DFT results

compound & space group & measured & functional & result \\
\hline
Ag2BaS4Sn & I222 & band gap = 1.77 eV (orthorhombic, single crystal) & DFT-HSE06 & theoretical E_gap 1.4 eV \\
GaLaTe2 & P21/m & - & a fit to the RPA's screening (on r2SCAN's bands) & inverse range of the dielectric screening 1.23 Å⁻¹ \\
Ba11(CN2)2N6 & Pnn2 & - & DFT-r2SCAN & B_0 48 GPa \\
BaMg2Se3 & Immm & - & r2SCAN+rVV10 & static dielectric constant κ 15 \\